Computed values

crystal; symmetry; functional; result
AgAl3Sb2Te2; P-4m2; DFT-r2SCAN; "mass per unit volume 4.734 g/cm3; average nearest-neighbor distance ⟨dNN⟩ 2.681 Å; a-axis length 4.355 Å; lattice parameter c 12.72 Å; avg. NN distance at the Sb site (4 neighbors) 2.668 Å"
cubic InZnLaSc; #216; DFT-r2SCAN; "mass per unit volume 6.050 g/cm3; average nearest-neighbor distance ⟨dNN⟩ 3.190 Å; a-axis length 7.366 Å; avg. NN distance at the Sc site (8 neighbors) 3.190 Å"